First-principles data

[revTPSS] Pd5AuSn2 (Amm2): electronic density of states near the Fermi level (within about 0.2 eV) = 0.367 states/eV per atom
[MACE-MPA-0 (machine-learned potential)] tetragonal TiO2 (titanium dioxide) (P4_2/nmc): E_f = -3.1 eV atom⁻¹; vs observed: TiO2 (phase not stated): formation enthalpy -939.7 kJ/mol (298.15 K)
[LDA (VWN)] Zr4TiC2N3 (I4/mmm): electronic density of states near the Fermi level (within about 0.2 eV) = 0.317 states/eV per atom
[DFT-PBE] α-manganese telluride (P6_3/mmc), ferromagnetic: calculated energy gap = 0.0 eV; vs observed: MnTe (NiAs type, P63/mmc): band gap 1.3 eV (bulk crystal)